Simulation summary

Calculations on Sc₃TiIr₄ (P4/mmm) with PBEsol yield a ΔH_f of -0.95 eV atom⁻¹.

Calculations on Ga substituting for Ge (next to 6 Co and 3 Ti) in TiCoGe (P31m) (1 in 9) with N12 yield a density of states within about 0.4 eV of the Fermi energy of 0.824 states/eV per atom, a spin polarization near the Fermi level of 1.02 %, a M_tot per cell of 0.508 μB and a largest local magnetic moment (spin contribution) of 0.067 μB.

With HSE06, we obtain for a neutral B vacancy in InGaB2N4 (I-42m) (32-atom cell, from the pure elements) (remark: doubtful: it includes the strain energy of another functional's geometry) an energy of formation of 6.74 eV.

With r²SCAN, we obtain for Mg₄Ag₆InHg (P2/m) an a of 5.786 Å, a length of lattice vector b of 4.670 Å, a cell length c of 8.162 Å, a density ρ of 7.979 g cm⁻³, a mean distance to the closest neighbouring atom of 2.838 Å and a cell angle beta (conventional cell) of 90.73 degrees.

With PBEsol, we obtain for a neutral vacant scandium site in YSc₂N (R3̄m) (36-atom simulation cell) a density of states within about 0.4 eV of the Fermi energy of 0.981 states/eV per atom.

Calculations on Mo₄WAl (C2/m) with HSE06 yield a calculated electronic band gap of 0.00 eV.

With HSE06, we obtain for Pt2Pd9Cu (P4/mmm) a bulk elastic modulus of 187 GPa.

Calculations on a 2D sheet of ordered MoS₁.₅Te₀.₅ with HSE06 (remark: doubtful) yield an EA of 4.56 eV.

Calculations on the (100) surface plane of Sr₂AlGeAs (P2₁/m) (14.6 Å slab) with HISS yield a calculated direct band gap of 1.058 eV.

Calculations on a thin film exposing the (110) face of RuPt₃ (thickness ≈ 10 Å, indexed as {100} in the underlying cubic cell, Ni substituted for the outermost Pt) with PBEsol yield a work function φ of 4.87 eV.

Calculations on the (110) surface plane of MgY₃Pd₂CuAl₂ (Amm2) (3.8 Å slab) with PBEsol yield a work function φ of 2.92 eV.

Calculations on a neutral germanium-on-silicon antisite defect (next to 3 Ge and 1 Si) in ordered Si₀.₅Ge₀.₅ (P2₁/m) (supercell size: 48 atoms, chemical potential limit: Ge-rich) with N12 (remark: doubtful: it includes the strain energy of another functional's geometry) yield an energy of formation of 0.00 eV.

With HISS, we obtain for substitutional gallium on the zinc site in ZnC (P6₃/mmc) (6.25% Ga doping) a density of states within about 0.4 eV of the Fermi energy of 0.111 states/eV per atom.

Calculations on CdZn₄S₂Se₃ (R3m) with PBEsol yield a minimum optical phonon frequency ω_min at the Γ point (imaginary modes negative) of 32.96 cm-1.

With PBEsol, we obtain for the (112̄0) surface plane of Mg₂LaAu₄Zn (R3̄m) (9.0 Å slab) a surface energy of 1.00 J m⁻².

Calculations on a neutral P vacancy (site 3 of 3) in Ga8NP7 (R3) (32-atom cell) with r2SCAN+rVV10 yield a calculated largest gap near E_F of 0.277 eV and a calculated energy of the lowest unoccupied state relative to the highest occupied state of 0.000 eV.